Calculated properties

crystal & case & theory & remark & result \\
\hline
dissociation of adsorbed H$_{2}$ into 2 H adatoms on Ir(211) with CH$_{2}$CHCH$_{2}$ preadsorbed at 1.8 nm⁻² & 1.09 nm² of surface per periodic cell & RPBE//rev-vdW-DF2 & the saddle is mainly another motion than the bond's breaking & reverse activation energy relative to the separately adsorbed products 1.55 eV; saddle-point energy with respect to the gaseous reactant 0.36 eV \\
O$_{2}$* → 2 O* on dmbd-precovered Ru(10$\bar{1}$5) (1.2 dmbd nm⁻²) & 1.69 nm² cell, dmbd: 2,3-dimethylbutadiene & rev-vdW-DF2 & this method missed its lab check on clean surfaces' barriers & reverse activation energy relative to the separately adsorbed products 3.69 eV \\
elementary step HCOOH* → HCOO* + H* on Cl-covered Mo(321) with 7.2 preadsorbed Cl atoms per nm² & 1.11 nm² of surface per periodic cell & r2SCAN+rVV10//rev-vdW-DF2 & the same calculation in rev-vdW-DF2 missed its lab check on clean surfaces' barriers & reverse activation energy relative to the separately adsorbed products 1.28 eV; transition-state energy relative to that on the clean surface, both referenced to the gas phase 0.52 eV \\
HCOOH(ads) → COOH(ads) + H(ads) on Rh(211) at a CO precoverage of 9.4 nm⁻² & 1.07 nm² of surface per periodic cell & r2SCAN+rVV10//rev-vdW-DF2 & the same calculation in rev-vdW-DF2 missed its lab check on clean surfaces' barriers; the layer rearranges into a higher form than its reference, and a lower one may exist; the barrier may be too high, as the path starts above the reactants' lowest state; the slab's lower magnetic state isn't used & reverse activation energy relative to the separately adsorbed products 0.97 eV \\
reaction SiH3CH3* → CH3* + SiH3* on Co/Si-terminated CoSi(100) precovered with 3.2 Me-amd per nm² & 1.56 nm² cell, Me-amd: N,N'-dimethylacetamidinate & rev-vdW-DF2 & this method missed its lab check on clean surfaces' barriers; the layer has a lower arrangement that the search missed & reverse activation energy relative to the separately adsorbed products 1.42 eV; saddle-point energy with respect to the gaseous reactant 0.78 eV \\
SiH$_{2}$Cl$_{2}$(ads) → SiH$_{2}$Cl(ads) + Cl(ads) on tetragonal WSi$_{2}$(112) (Si termination, Si precoverage 14.5 nm⁻²) & 1.24 nm² of surface per periodic cell & optB88-vdW//rev-vdW-DF2 & the same calculation in rev-vdW-DF2 missed its lab check on clean surfaces' barriers; the surface itself rearranges; the layer rearranges into a lower form than its reference; the search may have missed a lower arrangement of the layer & reverse activation energy relative to the separately adsorbed products 2.23 eV \\